Simulation summary

- monoclinic Ga₃AlN₄ (1 0 1̄) [Cm], top layer Ga₂N₂, then GaAlN₂, from the bulk band edges: DFT (r2SCAN) ionization potential 6.02 eV
- orthorhombic Ba₂VN₃ (0 0 1) [Cmce], top layer N, then Ba, from the bulk band edges: DFT (r2SCAN) ionization potential 3.61 eV
- Ni3Se4O10Cl2 [C2/m], (11-1) surface, ending in Cl over Ni, from the bulk band edges: r2SCAN+U ionization potential 6.87 eV
- quadruple perovskite CaCu₃Mn₄O₁₂ (3 1 0) [Im3̄], top layer O, then 2 Mn (out of Cu₂Mn₂) and O, from the bulk band edges: DFT (r2SCAN) ionization potential 5.68 eV
- PbCl2-type BaBrCl (0 0 1), top layer Cl, then Ba, from the bulk band edges: r2SCAN+rVV10 ionization potential 6.45 eV
- monoclinic Cu₂Ga₂Te₃Se (1 1 0) [C2], top layer Cu, then Te, from the bulk band edges: hybrid DFT (HSE06) ionization potential 5.26 eV
- monoclinic LiBa₂ReN₄ (1 0 1̄) [P2₁/m], top layer Ba, then Li, from the bulk band edges: hybrid DFT (HSE06) ionization potential 3.22 eV
- BiSc3S6 [P21/m], (100) surface, ending in S over Sc and S, from the bulk band edges: DFT (r2SCAN) ionization potential 5.79 eV
- BaCaO2 [Pnma], (101) surface, ending in Ba over O and Ba, from the bulk band edges: hybrid DFT (HSE06) ionization potential 3.10 eV
- cubic Cs₂B₁₂H₁₂ (1 1 0) [Fm3̄], top layer H, then 2 H, B and B₂H₂, from the bulk band edges: hybrid DFT (HSE06) ionization potential 7.86 eV
- orthorhombic La₃SbSe₆ (0 2 1) [Cmc2₁], top layer Se, then Sb, from the bulk band edges: r2SCAN+rVV10 ionization potential 5.21 eV
- Sr2AlSbO6 [Fm-3m], (100) surface, ending in Sr2O2 over AlSbO4, from the bulk band edges: DFT (r2SCAN) ionization potential 4.12 eV
- Ba2Nd2Co4O11 [Pmmm], (011) surface, ending in half a plane of O over O, from the bulk band edges: DFT (r2SCAN) (remark: 4f levels left out) ionization potential 4.94 eV
- Zn2Ge3O8 [P4332], (110) surface, ending in half a plane of Ge4O4 over 2 O, from the bulk band edges: DFT (r2SCAN) ionization potential 7.68 eV
- tetragonal Mg₂RuO₄ (1 1 0) [P4₁22], top layer a half-occupied layer of Mg, then Mg₂Ru₂O₆, from the bulk band edges: DFT (r2SCAN) ionization potential 4.39 eV
- orthorhombic BiSbS₃ (1 0 3) [Pnma], top layer S, then S, S, BiSb (out of BiSbS) and BiSbS, from the bulk band edges: hybrid DFT (HSE06) ionization potential 5.83 eV